Calculated properties

DFT (PBE) run on La1 Na1 O12 Pb1 Sr1 Ti4 (space group P-42m, tetragonal) finished: orientationally averaged electronic relative permittivity ε_r,∞ = 6.945, zero-frequency electronic refractive index (directional average) = 2.635
DFT (LDA) run on rock-salt CsCl (space group Fm-3m, cubic), (110) face, t_film = 12.2 Å finished: IP = 5.7 eV [experimental value: CsCl (Pm-3m): ionisation energy 7.71 eV (photoelectric threshold)]
DFT (PBEsol) run on Al1 In1 O3 (space group Cm, monoclinic) finished: lattice parameter a = 12.04 Å, cell length b = 3.133 Å, length of lattice vector c = 5.906 Å, D_calc = 5.690 g/cm^3, mean NN distance = 1.896 Å, ∠(a, c) of the conventional cell = 96.24 deg
DFT (r2SCAN) run on Hf1 O4 Zr1 (space group Pc, monoclinic), Zr-site Y, site fraction 1/4 finished: substitution energy = 2.7 eV